InAlO3 (space group #160) / rSCAN / directionally averaged hole effective mass (harmonic mean): 4.409 m_e
IGZO (space group #160), -3% [11-20] uniaxial strain / DFT-PBEsol (remark: doubtful) / directionally averaged hole effective mass (harmonic mean): 1.011 m_e
K4CuAgP2 (space group #12), (100) in-plane biaxial strain of +1.5%, no out-of-plane cell relaxation / DFT-PBE / directionally averaged hole effective mass (harmonic mean): 1.816 m_e
HfPtS4 (space group #10), (001) in-plane biaxial strain of -0.8% / GLLB-SC / directionally averaged hole effective mass (harmonic mean): 0.590 m_e
ordered Sr0.5Ba0.5F2 (space group #123) / DFT (LDA) (remark: doubtful) / directionally averaged hole effective mass (harmonic mean): 2.763 m_e
anti-K2NiF4-type Sr4P2O, (001) in-plane biaxial strain of +4.5%, no out-of-plane cell relaxation / DFT-PBE / directionally averaged hole effective mass (harmonic mean): 0.484 m_e / ⟨σ∥⟩ (tension positive): 4.431 GPa
Cs2Pb2Cl3Br3 (space group #115), (001) in-plane biaxial strain of +2% / DFT-PBEsol / directionally averaged hole effective mass (harmonic mean): 0.172 m_e / strain energy Es: 4.971 meV per atom / ⟨σ∥⟩ (tension positive): 1.055 GPa
ordered Sn0.5Si0.5O2 (space group #65) / vdW-DF-cx / directionally averaged hole effective mass (harmonic mean): 1.444 m_e
LaScBr4Cl2 (space group Pm), -0.75% uniaxial strain along [001] / PW91 (remark: doubtful: the cell may not be fully relaxed) / directionally averaged hole effective mass (harmonic mean): 2.212 m_e
PbSrTi2O6 (space group #99), at the lattice parameters of BaSrTi2O6 / revPBE (remark: doubtful) / directionally averaged hole effective mass (harmonic mean): 1.558 m_e
LaOBiTe2 (space group #129) / PBE+D3(BJ) / directionally averaged hole effective mass (harmonic mean): 0.659 m_e / Hill shear modulus: 20.44 GPa / Young's modulus E in the Hill approximation: 54.62 GPa / single-crystal elastic constant C11: 106.2 GPa / single-crystal elastic constant C12: 49.64 GPa
HfSnTi2O8 (space group P2) / DFT-PBEsol (remark: doubtful) / directionally averaged hole effective mass (harmonic mean): 2.628 m_e